DFT results

Formula; System; Functional; Remark; Shortest edge of the pseudocubic cell [Å]; Middle edge of the pseudocubic cell [Å]; Longest edge of the pseudocubic cell [Å]
tetragonal (P42/nmc) HfO2 with Al on 12.5% of the cation sites and Mo on 6.25% of the cation sites; stress-free, one quasi-random Hf26Al4Mo2O64 cell; r²SCAN; "not checked against measurements; the tetragonal cell is distorted, and is tetragonal only on average"; 5.015; 5.040; 5.223
antipolar orthorhombic (Pbca) HfO2 co-doped with 6.25 cat.% Ba and 6.25 cat.% Mo; stress-free, one quasi-random Hf28Ba2Mo2O64 cell; r²SCAN; not checked against measurements; 5.064; 5.118; 5.255
ZrO2:Y,Mo (6.25 and 3.12 cat%, respectively) in the monoclinic P21/c phase; stress-free, one quasi-random Zr29Y2MoO64 cell; r²SCAN; not checked against measurements; 5.164; 5.233; 5.344
antipolar orthorhombic (Pbca) ZrO2; clamped to the polar phase's (011) plane at 0% biaxial strain, in its own lowest orientation; LDA; not checked against measurements; 4.990; 5.034; 5.213
HfO2:Y,V (6.25 and 6.25 cat%, respectively) in the monoclinic P21/c phase; stress-free, one quasi-random Hf28Y2V2O64 cell; GGA-PBEsol; not checked against measurements; 5.091; 5.162; 5.306
Gd-substituted Pbca HfO2 (antipolar orthorhombic), Gd/(all cations) = 12.5%, compensating O vacancy site fraction = 3.12%; clamped to the polar phase's (001) plane at -2% biaxial strain, in its own lowest orientation, one quasi-random Hf28Gd4O62 cell; GGA-PBEsol; not checked against measurements; 4.962; 5.145; 5.276
Sc-substituted Pbca HfO2 (antipolar orthorhombic), Sc/(all cations) = 6.25%, compensating O vacancy site fraction = 1.56%; clamped to the polar phase's (111) plane at +1% biaxial strain, in its own lowest orientation, one quasi-random Hf30Sc2O63 cell; r2SCAN+rVV10; not checked against measurements; 5.026; 5.073; 5.248
Hf0.5Zr0.5O2:La,W (6.25 and 3.12 cat%, respectively) in the monoclinic P21/c phase; stress-free, one quasi-random Zr15Hf14La2WO64 cell; r2SCAN+rVV10; not checked against measurements; 5.147; 5.240; 5.299